Simulation summary

vdW-DF-cx gives chalcopyrite manganese germanium diarsenide (remark: in its own antiferromagnetic order) a magnetic moment of 0.00 μ_B/atom. PBE0 predicts that V5Ge3 (space group I4/mcm) (remark: in its own antiferromagnetic order) has a magnetic moment of 0.00 μ_B/atom.